Computed values

Q: What does rev-vdW-DF2 give for PdTiMoS6 in Cm?
A: The N(E) within ~0.4 eV of EF is 0.239 states/eV per atom.

Task: estimate the DFT (r2SCAN) result for Sb on the Sn site (next to 2 Ge and 2 Si) in ordered Si₀.₅Ge₀.₁Sn₀.₄ in Cm (12.5% Sb).
Answer: calculated highest occupied to lowest unoccupied eigenvalue gap 0.000 eV

Task: estimate the HSE03 result for the (112̄0) face of Li₂NbBiO₆ in R3̄ (5.2 Å film).
Answer: calculated direct band gap 2.442 eV

Task: estimate the DFT (PBE) result for ordered Hf₀.₇₅Zr₀.₂₅SiS in I4mm.
Answer: theoretical density 7.114 g/cc, mean distance to the closest neighbouring atom 2.603 angstrom, lattice parameter a 4.993 angstrom, c lattice constant 16.24 angstrom, mean nearest-neighbour (NN) distance of zirconium for a coordination number of 9 2.748 angstrom and mean nearest-neighbour (NN) distance of hafnium for a coordination number of 9 2.742 angstrom

Task: estimate the DFT (LDA) result for Br substituting for Te (site 1 of 3) in MoVSeTe3 in P3m1 (1 in 12) (remark: doubtful: it includes the strain energy of another functional's geometry).
Answer: substitution energy E_sub -0.33 eV

Q: What does DFT (PBEsol) give for the (110) face of KHg₂ in Imma (6.5 Å film)?
A: The specific surface energy is 0.33 J/m2.

Task: estimate the DFT (r2SCAN) result for Bi on the Ti site in HfZrTiN₃ in P3m1 (1 in 4).
Answer: lattice parameter a 3.211 angstrom, c lattice constant 7.841 angstrom, avg. dopant–NN distance (6 neighbors) 2.358 angstrom and ΔV_atom/V_atom 5.407 %

Task: estimate the DFT (LDA) result for the (100) face of ordered Si₁.₅Ge₀.₅C in I4̄m2 (9.8 Å film) (remark: doubtful: it includes the strain energy of another functional's geometry).
Answer: specific surface energy 1.30 J/m2

Task: estimate the WC result for a slab cut parallel to the (0001) plane of niobium monocarbide (NbC) (about 9 Å thick, with Al for the outermost Nb).
Answer: N(E) within ~0.2 eV of EF 0.272 states/eV per atom

Q: What does PET-OMat-S+D3(BJ) (machine-learned potential) give for BiSb7Te12 in R3m?
A: The shear sound speed (polycrystalline) is 1.524 km/s and the elastic Debye temperature θD is 158.6 K.

Q: What does DFT (PBEsol) give for the (100) face of ordered CdS₀.₅Se₀.₅ in P4/nmm (4.0 Å film)?
A: The valence band maximum below the vacuum level is 5.13 eV.

Q: What does DFT (PBE) give for a neutral Te-site vacancy (next to 3 Bi and 3 Ge) in a sheet of GeBiSbTe₄ (28-atom cell) (remark: doubtful)?
A: The CBM depth below vacuum is 4.70 eV.

Q: What does DFT (PBE) give for the (110) face of indium(III) antimonide (InSb) (11.6 Å film)?
A: The specific surface energy is 0.39 J/m2.

Task: estimate the DFT (LDA) result for bcc iron.
Answer: magnetic moment per atom 2.09 Bohr magnetons per atom
As measured, Fe (Im-3m) has a saturation moment per atom of 2.216 μB (α, bcc).

Q: What does MACE-MPA-0 (machine-learned potential) give for a neutral Al-site vacancy (site 1 of 2) in ordered In₀.₂Ga₀.₄Al₀.₄As in Cm (30-atom cell, from the pure elements)?
A: The ΔEf is 3.25 eV.

Q: What does SCAN give for ordered InSe₀.₅S₀.₅ in Pm?
A: The calculated E_gap is 0.92 eV.